First-principles data

Cl/Rh(100) with 20.9 Cl atoms nm⁻² adsorbed on the originally clean surface (in-plane supercell area: 1.15 nm2) was studied in r2SCAN+rVV10 (remark: a rebuilt layer, which a real surface needn't reach; its electronic state is in doubt; r2SCAN+rVV10's magnetism here may be an artefact; this method missed its lab check on level shifts), where its electronic work function equals 7.20 eV and its ΔWF vs. unmodified surface equals 1.99 eV.
a rearranged form of bare C54-TiSi₂(001), after adsorbing 0.6 F per nm² (in-plane supercell area: 1.57 nm2) was studied in r2SCAN+rVV10 (remark: a rebuilt layer, which a real surface needn't reach), where its electronic work function equals 4.54 eV and its ΔWF vs. unmodified surface equals 0.04 eV.
Within rev-vdW-DF2//r2SCAN+rVV10, CoSi₂(111) with Si–Co–Si trilayer termination and 12.8 N atoms nm⁻² adsorbed on the initially clean surface (in-plane supercell area: 1.10 nm2) (remark: a rebuilt layer, which a real surface needn't reach) is found to have an electronic work function of 4.96 eV and a ΔWF vs. unmodified surface of -0.34 eV.
ZrN(100), initially unterminated, after 7.2 N/nm² were exchanged for 3 F each (in-plane supercell area: 0.84 nm2) was studied in RPBE//r2SCAN+rVV10 (remark: a rebuilt layer, which a real surface needn't reach), where its electronic work function equals 4.89 eV and its ΔWF vs. unmodified surface equals 2.76 eV.
Within DFT-r2SCAN, a free-standing 1.84 nm diameter [110] nanowire of TiN (Fm-3m) (84 atoms per repeat, as Ti42N42) (remark: this method missed its lab check on elements' work functions; magnetic here, unlike the bulk, perhaps spuriously) is found to have a workfunction ϕ of 4.11 eV.
Within r2SCAN+rVV10, isolated Pb atom on defective free-standing ML 1T-TiS₂ (one V_S, upper S sublayer) (where the adatom comes to rest from above, 2D periodic sheet model with 47 atoms) is found to have an E_vac − EF on the atom's side of 5.30 eV.
F/Nb(110) with 19.6 F atoms nm⁻² adsorbed on the originally clean surface (in-plane supercell area: 0.92 nm2) was studied in RPBE//r2SCAN+rVV10 (remark: a rebuilt layer, which a real surface needn't reach; r2SCAN+rVV10 missed its lab check on level shifts), where its electronic work function equals 5.52 eV and its ΔWF vs. unmodified surface equals 1.14 eV.
A free-standing 0.72 nm thick (10-10) film of Re (P63/mmc) (6 atomic layers, both faces Re-terminated and cut 0.80 Å above the next layer) was studied in DFT-r2SCAN (remark: this method missed its lab check on elements' work functions), where its workfunction ϕ equals 4.69 eV.